Within RPBE ΔSCF on r2SCAN+rVV10 geometries, a surface Ti atom (bonded to 8 Si, and to I and Hf of the adsorbate; level with the adsorbate-free surface's top heavy atom; one of 2 alike) beside intact adsorbed HfI4 on TiSi2(001) (Strukturbericht C54, clean surface) (adsorbed at an areal density of 0.64/nm²) (remark: its lab check passed, but had no case like this; the thin slab distorts; the surface is metastable, as it has a lower form; its calibration, in a metal, may not carry over) is found to have a Ti 2p3/2 core-level binding energy (CLBE, Fermi-level reference, aligned to one measured peak) of 453.89 eV.
Within PBEsol ΔSCF on r2SCAN+rVV10 geometries, a surface Ti atom (bonded to 5 N, and to C of the adsorbate; level with the adsorbate-free surface's top heavy atom) beside intact adsorbed hexafluoroacetylacetone (enol) on clean (100) surface of TiN (adsorbed at an areal density of 0.86/nm²) (remark: its lab check passed, but had no case like this; its calibration, in a metal, may not carry over; at best metastable, as a reacted form is lower) is found to have a Ti 2p3/2 core-level binding energy (CLBE, Fermi-level reference, aligned to one measured peak) of 454.89 eV.